Simulation summary

Formula, Space group, measured, Functional, Result
GdZnAsO, P4/nmm, -, r2SCAN shifted to the HSE06 gap, n_∞ 3.00; optical dielectric constant 9.01; refractive index at a wavelength of 589 nm 3.36; double refraction at long wavelengths 0.161; birefringence Δn at 589 nm 0.296; direct-transition absorption onset at α = 1 × 10⁴ cm⁻¹ 2.40 eV
C10H8O6Pb, C2/c, -, r2SCAN+rVV10, C46 -0.4 GPa
SrHfBr6, C2/m, -, r2SCAN+rVV10 shifted to the HSE06 gap, direct-transition absorption onset at α = 1 × 10⁴ cm⁻¹ 4.34 eV; theoretical excess of the optical onset over the energy gap 0.22 eV; direct-transition absorption onset at α = 10 × 10⁴ cm⁻¹ 4.55 eV; α at 589 nm (direct transitions only) 0.00 per μm; ideal solar cell efficiency for a 0.5 μm thick absorber with direct absorption only 0.0 %
Sc12Cu6Sn, Im-3, -, DFT (r2SCAN), mean Bader atomic volume of scandium 14.8 Å^3; mean Bader atomic volume of copper 25.7 Å^3; mean Bader atomic volume of tin 43.3 Å^3
RbBe2P3O10, C2/c, -, DFT (r2SCAN), principal component of the electric field gradient at the rubidium site 2.71 ×10²¹ V/m²; η_Q(Rb) 0.67; size of the Rb NMR quadrupolar coupling C_Q 8.75 MHz; max. NQR freq. (Rb) 4.70 MHz; principal component of the electric field gradient at the beryllium site 0.164 ×10²¹ V/m²; η_Q(Be) 0.59
Y4IrPd3, P4/mmm, -, DFT (r2SCAN), Y 4d electron count per atom (filled states) 2.0; occupied Y 4d band center relative to the Fermi level -2.61 eV; Ir 5d electron count per atom (filled states) 8.0; occupied Ir 5d band center relative to the Fermi level -2.57 eV; Pd 4d electron count per atom (filled states) 9.3; occupied Pd 4d band center relative to the Fermi level -3.45 eV
SrPa2Se5, I4/mcm, -, hybrid DFT (HSE06), largest magnitude of the magnetisation integrated over one Pa-centred atomic sphere 0.89 μB
Ca2Pd4As3, I-4m2, -, DFT (r2SCAN), "Drude plasma energy ħΩ_p 3.44 eV; root-mean-square Fermi velocity 5.02 ×10⁵ m/s; λ × ρ_0 21.5 ×10⁻¹⁶ Ω m²; lowest Drude plasma frequency 2.30 eV; ω_p,max 3.89 eV; ρλ product along the best axis 17.1 ×10⁻¹⁶ Ω m²"
Zr4PdPt, Cmmm, -, DFT (r2SCAN), enthalpy of formation -0.64 eV per atom
BaMg2RhZn, P4/mmm, -, DFT (r2SCAN), minimum Rh–Zn interatomic distance 2.51 Å; minimum Mg–Rh interatomic distance 2.52 Å; minimum Ba–Mg interatomic distance 3.55 Å
CaPdF6, R-3, "density 3.81 g/cm³ (LiSbF6 type, X-ray)", DFT (r2SCAN), modulus of elasticity in shear 15.7 GPa; Young's modulus 37.7 GPa; ν 0.20; density 3.80 g/cm³; B 18.8 GPa; universal elastic anisotropy index 6.5
Ac2NiCoO6, R-3, -, hybrid DFT (HSE06), largest magnitude of the magnetisation integrated over one Ni-centred atomic sphere 1.58 μB; largest magnitude of the magnetisation integrated over one Co-centred atomic sphere 1.43 μB